* amorphous Ga-Zn oxide (Ga:Zn = 2:1), O atom (bonded to 1 Ga and 2 Zn; 1.60 Å from the defect) at an O vacancy holding two H (charge +2; as one H on metal and a hydroxyl; the missing O was bonded to 2 Ga and 2 Zn; nearest metals Ga at 1.7 Å, Ga at 2.3 Å, Zn at 2.4 Å, Zn at 2.5 Å and Ga at 3.5 Å): HSE06 on r2SCAN geometries (remark: such values missed their lab check; a learned potential made the glass) quadrupole coupling C_Q of ¹⁷O -3.08 MHz
* amorphous In-Zn-O with In:Zn = 2:1, O atom (bonded to 2 In and 2 Zn at 1.90 to 2.25 Å), quenched structure 7, no defects: LAK on r2SCAN geometries (remark: such values missed their lab check; a learned potential made the glass) quadrupole coupling C_Q of ¹⁷O 1.58 MHz
* a-In–Ga–Zn–O with cation ratio In:Ga:Zn = 2:3:1, O atom (bonded to 1 In and 2 Ga; 3.88 Å from the defect) at interstitial H (charge +1; as a hydroxyl; nearest metals Ga at 2.5 Å, In at 2.7 Å, In at 2.9 Å, Zn at 3.1 Å and Ga at 3.1 Å): r2SCAN (remark: such values missed their lab check; a learned potential made the glass) quadrupole coupling C_Q of ¹⁷O 4.15 MHz, field-gradient asymmetry η 0.77
* amorphous In-Zn-O with In:Zn = 1:3, O atom (bonded to 1 In and 3 Zn; to 2 In and 2 Zn without the defect; 2.03 Å from the defect) at an O vacancy with one H 3.5 Å away (charge -1; as H on metal; the missing O was bonded to 1 In and 3 Zn; the metals nearest to the vacant site are Zn at 1.5 Å, Zn at 2.0 Å, Zn at 2.1 Å, In at 2.1 Å and In at 3.5 Å): r2SCAN (remark: such values missed their lab check; a learned potential made the glass; it may ionize in a larger cell; metals trap two of the electrons, and in HSE06 such forms are almost never as stable as charge +1) quadrupole coupling C_Q of ¹⁷O -0.79 MHz, field-gradient asymmetry η 0.86
* amorphous In-Ga-O with In:Ga = 1:2, O atom (bonded to 1 In and 2 Ga at 1.87 to 2.13 Å), quenched structure 5, no defects: r2SCAN with semicore states (remark: such values missed their lab check; a learned potential made the glass) quadrupole coupling C_Q of ¹⁷O 5.19 MHz
* amorphous In-Ga-Zn oxide (In:Ga:Zn = 4:1:1), O atom (bonded to 4 In; 3.15 Å from the defect) at interstitial H (charge -1; as a hydroxyl; nearest metals Zn at 2.3 Å, In at 2.6 Å, In at 2.6 Å, Zn at 2.9 Å and In at 3.0 Å): r2SCAN (remark: such values missed their lab check; a learned potential made the glass; it may ionize in a larger cell; metals trap two of the electrons, and in HSE06 such forms are almost never as stable as charge +1) quadrupole coupling C_Q of ¹⁷O -2.39 MHz, field-gradient asymmetry η 0.83
* reduced-density amorphous InGaZnO$_{4}$ (ρ = 5.53 g cm⁻³), O atom (bonded to 2 In and 1 Ga; 3.67 Å from the defect) at interstitial H (charge -1; as H on metal; nearest metals Ga at 1.5 Å, Ga at 2.7 Å, Ga at 2.8 Å, Ga at 3.2 Å and Zn at 3.3 Å): r2SCAN (remark: such values missed their lab check; a learned potential made the glass; usually not the lowest form at this charge; includes a lasting rearrangement of the glass) quadrupole coupling C_Q of ¹⁷O 3.96 MHz, field-gradient asymmetry η 0.08
* amorphous In-Ga oxide (In:Ga = 1:5), O atom (bonded to 2 In and 1 Ga; 3.59 Å from the defect) at an O vacancy holding one H (charge -1; as H on metal; the missing O was bonded to 1 In and 2 Ga; nearest metals In at 1.8 Å, Ga at 2.0 Å, Ga at 2.2 Å, Ga at 3.3 Å and Ga at 3.5 Å): r2SCAN (remark: such values missed their lab check; a learned potential made the glass; metals trap two of the electrons, and in HSE06 such forms are almost never as stable as charge +1) quadrupole coupling C_Q of ¹⁷O 5.60 MHz, field-gradient asymmetry η 0.50
* amorphous In-Ga-O with In:Ga = 2:1, O atom (bonded to 4 In at 2.18 to 2.38 Å), quenched structure 4, no defects: LAK on r2SCAN geometries (remark: such values missed their lab check; a learned potential made the glass) quadrupole coupling C_Q of ¹⁷O -2.85 MHz
* a-In–Ga–Zn–O with cation ratio In:Ga:Zn = 3:1:1, O atom (bonded to 2 In and 1 Ga; 3.32 Å from the defect) at an O vacancy (charge 0; the missing O was bonded to 3 In and 1 Zn; nearest metals In at 2.0 Å, In at 2.1 Å, Zn at 2.5 Å, In at 2.7 Å and Zn at 2.9 Å): HSE06 on r2SCAN geometries (remark: such values missed their lab check; a learned potential made the glass; it may ionize in a larger cell) quadrupole coupling C_Q of ¹⁷O 5.67 MHz
* a-In–Ga–Zn–O with cation ratio In:Ga:Zn = 10:1:1, O atom (bonded to 3 In and 1 Zn; 2.41 Å from the defect) at an O vacancy with one H 2.3 Å away (charge -1; as H on metal; the missing O was bonded to 3 In; the metals nearest to the vacant site are In at 1.5 Å, In at 1.9 Å, In at 2.3 Å, In at 3.1 Å and In at 3.5 Å): r2SCAN (remark: such values missed their lab check; a learned potential made the glass; it may ionize in a larger cell; metals trap two of the electrons, and in HSE06 such forms are almost never as stable as charge +1) quadrupole coupling C_Q of ¹⁷O -1.59 MHz, field-gradient asymmetry η 0.45
* amorphous Ga-Zn oxide (Ga:Zn = 1:5), O atom (bonded to 1 Ga and 2 Zn; 3.45 Å from the defect) at an O vacancy (charge +2; the missing O was bonded to 4 Zn; nearest metals Zn at 2.1 Å, Zn at 2.6 Å, Zn at 2.7 Å, Zn at 2.8 Å and Zn at 3.4 Å): LAK on r2SCAN geometries (remark: such values missed their lab check; a learned potential made the glass) quadrupole coupling C_Q of ¹⁷O 4.25 MHz
* amorphous In-Ga-Zn oxide (In:Ga:Zn = 3:1:2), O atom (bonded to 2 In and 1 Ga; 3.34 Å from the defect) at an O vacancy with one H 4.0 Å away (charge -1; as H on metal; the missing O was bonded to 2 In and 2 Zn; the metals nearest to the vacant site are In at 1.3 Å, In at 1.7 Å, In at 2.8 Å, Zn at 3.8 Å and Ga at 3.8 Å): r2SCAN (remark: such values missed their lab check; a learned potential made the glass; metals trap two of the electrons, and in HSE06 such forms are almost never as stable as charge +1) quadrupole coupling C_Q of ¹⁷O 4.93 MHz, field-gradient asymmetry η 0.57
* amorphous In-Ga-Zn oxide (In:Ga:Zn = 2:1:3), O atom (bonded to 1 In and 3 Zn; 2.95 Å from the defect) at an O vacancy holding one H (charge +1; as H on metal; the missing O was bonded to 4 In; nearest metals In at 2.1 Å, In at 2.2 Å, In at 2.4 Å, In at 2.7 Å and Zn at 3.0 Å): HSE06 on r2SCAN geometries (remark: such values missed their lab check; a learned potential made the glass) quadrupole coupling C_Q of ¹⁷O 2.04 MHz
* a-In–Ga–Zn–O with cation ratio In:Ga:Zn = 1:2:1, O atom (bonded to 1 In and 2 Ga; 2.90 Å from the defect) at an O vacancy (charge +2; the missing O was bonded to 1 In and 3 Ga; nearest metals In at 2.0 Å, Ga at 2.3 Å, Ga at 2.3 Å, Ga at 2.6 Å and Ga at 3.4 Å): LAK on r2SCAN geometries (remark: such values missed their lab check; a learned potential made the glass; includes a lasting rearrangement of the glass) quadrupole coupling C_Q of ¹⁷O 4.69 MHz
* a-In–Ga–Zn–O with cation ratio In:Ga:Zn = 1:1:2, O atom (bonded to 1 In, 1 Ga and 2 Zn; 3.68 Å from the defect) at an O vacancy holding two H (charge +2; as one H on metal and a hydroxyl; the missing O was bonded to 1 Ga and 2 Zn; nearest metals Ga at 1.9 Å, Zn at 2.0 Å, Zn at 2.5 Å, Ga at 3.3 Å and Zn at 3.4 Å): HSE06 on r2SCAN geometries (remark: such values missed their lab check; a learned potential made the glass) quadrupole coupling C_Q of ¹⁷O 2.24 MHz
* amorphous In-Ga-O with In:Ga = 1:1, O atom (bonded to 3 In and 1 Ga; 3.84 Å from the defect) at an O vacancy (charge +2; the missing O was bonded to 1 In and 2 Ga; nearest metals Ga at 2.2 Å, Ga at 2.3 Å, In at 2.5 Å, Ga at 2.8 Å and Ga at 3.6 Å): LAK on r2SCAN geometries (remark: such values missed their lab check; a learned potential made the glass) quadrupole coupling C_Q of ¹⁷O 1.89 MHz
* amorphous In-Ga-Zn oxide (In:Ga:Zn = 3:2:1), O atom (bonded to 2 In and 1 Ga; 3.36 Å from the defect) at an O vacancy holding two H (charge 0; as two H on metals; the missing O was bonded to 2 In, 1 Ga and 1 Zn; nearest metals Zn at 1.7 Å, Ga at 2.0 Å, In at 2.8 Å, In at 2.8 Å and In at 3.2 Å): r2SCAN (remark: such values missed their lab check; a learned potential made the glass; includes a lasting rearrangement of the glass) quadrupole coupling C_Q of ¹⁷O 4.40 MHz, field-gradient asymmetry η 0.85
* amorphous Ga2O3, O atom (bonded to 3 Ga; 2.75 Å from the defect) at an O vacancy (charge +2; the missing O was bonded to 2 Ga; nearest metals Ga at 2.5 Å, Ga at 2.9 Å, Ga at 3.2 Å, Ga at 3.4 Å and Ga at 3.6 Å): LAK on r2SCAN geometries (remark: such values missed their lab check; a learned potential made the glass; includes a lasting rearrangement of the glass) quadrupole coupling C_Q of ¹⁷O 6.34 MHz
* amorphous In-Zn-O with In:Zn = 1:5, O atom (bonded to 4 Zn; 3.98 Å from the defect) at interstitial H (charge -1; as H on metal; nearest metals Zn at 1.7 Å, Zn at 1.8 Å, Zn at 2.2 Å, Zn at 2.7 Å and Zn at 2.7 Å): LAK on r2SCAN geometries (remark: such values missed their lab check; a learned potential made the glass; usually not the lowest form at this charge) quadrupole coupling C_Q of ¹⁷O -2.01 MHz
* amorphous In-Ga-Zn oxide (In:Ga:Zn = 1:4:1), O atom (bonded to 1 In and 2 Ga; 2.52 Å from the defect) (the higher in coupling of 2 such) at an O vacancy holding one H (charge -1; as H on metal; the missing O was bonded to 1 In and 2 Ga; nearest metals Ga at 1.8 Å, Ga at 2.0 Å, In at 2.5 Å, Zn at 3.3 Å and Ga at 3.4 Å): HSE06 on r2SCAN geometries (remark: such values missed their lab check; a learned potential made the glass; it may ionize in a larger cell; metals trap two of the electrons, and in HSE06 such forms are almost never as stable as charge +1) quadrupole coupling C_Q of ¹⁷O 5.11 MHz
* amorphous-phase In$_{2}$O$_{3}$, O atom (bonded to 3 In; 3.39 Å from the defect) at interstitial H (charge -1; as H on metal; nearest metals In at 1.7 Å, In at 2.2 Å, In at 2.6 Å, In at 2.8 Å and In at 2.9 Å): HSE06 on r2SCAN geometries (remark: such values missed their lab check; a learned potential made the glass; usually not the lowest form at this charge) quadrupole coupling C_Q of ¹⁷O 6.89 MHz
* amorphous In-Zn-O with In:Zn = 1:2, O atom (bonded to 2 In and 2 Zn at 1.98 to 2.23 Å), quenched structure 4, no defects: LAK on r2SCAN geometries (remark: such values missed their lab check; a learned potential made the glass; the sign means little, as η is near 1) quadrupole coupling C_Q of ¹⁷O 2.20 MHz
* amorphous Ga-Zn-O with Ga:Zn = 1:1, O atom (bonded to 2 Ga and 1 Zn; 2.84 Å from the defect) at an O vacancy (charge 0; the missing O was bonded to 2 Ga and 1 Zn; nearest metals Ga at 1.5 Å, Ga at 1.7 Å, Zn at 2.5 Å, Ga at 3.5 Å and Ga at 3.8 Å): LAK on r2SCAN geometries (remark: such values missed their lab check; a learned potential made the glass) quadrupole coupling C_Q of ¹⁷O 4.77 MHz
* amorphous In-Zn-O with In:Zn = 1:1, O atom (bonded to 2 In and 2 Zn; 3.02 Å from the defect) at an O vacancy with one H 4.2 Å away (charge +1; as H on metal; the missing O was bonded to 3 In and 1 Zn; the metals nearest to the vacant site are In at 2.0 Å, In at 2.3 Å, In at 2.5 Å, Zn at 2.6 Å and Zn at 2.6 Å): LAK on r2SCAN geometries (remark: such values missed their lab check; a learned potential made the glass) quadrupole coupling C_Q of ¹⁷O -2.04 MHz
* amorphous Ga-Zn oxide (Ga:Zn = 1:2), O atom (bonded to 1 Ga and 2 Zn at 1.84 to 1.90 Å), defect-free, quenched sample 5: LAK on r2SCAN geometries (remark: such values missed their lab check; a learned potential made the glass) quadrupole coupling C_Q of ¹⁷O 3.63 MHz
* amorphous In-Ga-Zn oxide (In:Ga:Zn = 2:1:2), O atom (bonded to 1 In, 1 Ga and 1 Zn; 3.19 Å from the defect) at two interstitial H from a split H2 (charge 0; as one H on metal and a hydroxyl; the metals nearest to either H are In at 1.9 Å, Zn at 2.4 Å, Zn at 2.4 Å, Zn at 2.5 Å and Zn at 2.5 Å): r2SCAN (remark: such values missed their lab check; a learned potential made the glass) quadrupole coupling C_Q of ¹⁷O 5.14 MHz, field-gradient asymmetry η 0.37
* amorphous Ga-Zn oxide (Ga:Zn = 5:1), O atom (bonded to 3 Ga; 3.89 Å from the defect) at interstitial H (charge -1; as a hydroxyl; nearest metals Zn at 2.5 Å, Ga at 2.5 Å, Ga at 2.5 Å, Ga at 2.6 Å and Ga at 2.8 Å): HSE06 on r2SCAN geometries (remark: such values missed their lab check; a learned potential made the glass; metals trap two of the electrons; includes a lasting rearrangement of the glass) quadrupole coupling C_Q of ¹⁷O 6.12 MHz
* a-In–Ga–Zn–O with cation ratio In:Ga:Zn = 1:3:6, O atom (bonded to 2 In and 2 Zn; 2.58 Å from the defect) at an O vacancy with one H 2.3 Å away (charge -1; as H on metal; the missing O was bonded to 1 Ga and 3 Zn; the metals nearest to the vacant site are Ga at 1.5 Å, Zn at 1.7 Å, Zn at 1.7 Å, Zn at 2.6 Å and In at 3.4 Å): HSE06 on r2SCAN geometries (remark: such values missed their lab check; a learned potential made the glass; metals trap two of the electrons, and in HSE06 such forms are almost never as stable as charge +1) quadrupole coupling C_Q of ¹⁷O -1.65 MHz
* amorphous In-Zn-O with In:Zn = 5:1, O atom (bonded to 4 In; 2.95 Å from the defect) at an O vacancy holding two H (charge 0; as two H on metals; the missing O was bonded to 3 In; nearest metals In at 1.8 Å, In at 2.2 Å, In at 2.3 Å, In at 3.1 Å and In at 3.3 Å): LAK on r2SCAN geometries (remark: such values missed their lab check; a learned potential made the glass; includes a lasting rearrangement of the glass) quadrupole coupling C_Q of ¹⁷O 1.85 MHz
* amorphous In-Ga-O with In:Ga = 3:1, O atom (bonded to 4 In at 2.08 to 2.48 Å), quenched structure 5, no defects: r2SCAN with semicore states (remark: such values missed their lab check; a learned potential made the glass) quadrupole coupling C_Q of ¹⁷O 3.18 MHz